DFT results

Within HSE06+SOC, electrons in YWN3 [C2/c] is found to have a Seebeck coefficient at 600 K (doping 1e+18 per cm³) of -746 μV/K, a Seebeck coefficient at 600 K (doping 1e+19 per cm³) of -548 μV/K, a Seebeck coefficient at 600 K (doping 1e+20 per cm³) of -350 μV/K and a Seebeck coefficient at 600 K (doping 1e+21 per cm³) of -158 μV/K.

Within HSE06+SOC, holes in Pb3Zr2TiO9 [Cm] is found to have a Seebeck coefficient at 600 K (doping 1e+18 per cm³) of 600 μV/K, a Seebeck coefficient at 600 K (doping 1e+19 per cm³) of 402 μV/K, a Seebeck coefficient at 600 K (doping 1e+20 per cm³) of 211 μV/K and a Seebeck coefficient at 600 K (doping 1e+21 per cm³) of 83 μV/K.

Within HSE06+SOC, electron transport in cesium mercury tin sulfide (Cs2Hg3Sn2S8) [P-1, #2] is found to have a Seebeck coefficient at 600 K (doping 1e+18 per cm³) of -448 μV/K, a Seebeck coefficient at 600 K (doping 1e+19 per cm³) of -255 μV/K and a Seebeck coefficient at 600 K (doping 1e+20 per cm³) of -98 μV/K.

Within r2SCAN+SOC, p-type transport in Ba4BiOP [I4mm, #107] (remark: The undoped crystal's own electrons and holes change the coefficient by 10 μV/K or more up to 10¹⁸ per cm³ at 600 K and up to 10¹⁹ at 900 K, and the second set's often at heavier doping and lower temperature too. Those values hang on the gap, and on giving electrons and holes the same relaxation time. r2SCAN usually makes a gap too narrow. HSE06 gives these bands a gap of 0.69 eV) is found to have a Seebeck coefficient at 600 K (doping 1e+18 per cm³) of 446 μV/K, a Seebeck coefficient at 600 K (doping 1e+19 per cm³) of 280 μV/K, a Seebeck coefficient at 600 K (doping 1e+20 per cm³) of 119 μV/K and a Seebeck coefficient at 600 K (doping 1e+21 per cm³) of 43 μV/K.